First-principles data

Formula; Symmetry; Case; Method; Result
Ag2GeS3; Cmc21; -; PBEsol, with HSE06's band energies; "hole mobility μ_h along the most favorable axis, calculated with full matrix elements 35 cm2/V·s; magnitude of the Seebeck coefficient at a hole concentration of 10¹⁸ cm⁻³ in that model 530 μV K⁻¹; valence-band DOS mass m*_DOS based on HSE06 band energies 1.76 mₑ; weighted electron mobility μ(m*_DOS/m_e)^(3/2) 40 cm2/V·s; product of the hole mobility and the 3/2 power of the relative DOS effective mass 57 cm2/V·s; ambipolar mobility 45 cm2/V·s"
AgMg2InSe4; Cm; (20-1) surface; r²SCAN+rVV10; surface energy per unit area 0.51 J m⁻²